chalcopyrite silver indium ditelluride, (101) slab by r²SCAN+rVV10 -> surface formation energy 0.4 J m⁻²
zinc diarsenide (space group No. 92), (112) slab by r²SCAN+rVV10 -> surface formation energy 0.8 J m⁻²